DFT results

Calculations on monoclinic RhBi2 (C2/m) with HSE06 yield a maximum zone-centre vibrational frequency of the computational cell of 135.3 1/cm.
Calculations on orthorhombic Ag2CaSiS4 (I222) with HSE06 yield a maximum zone-centre vibrational frequency of the computational cell of 517.5 1/cm.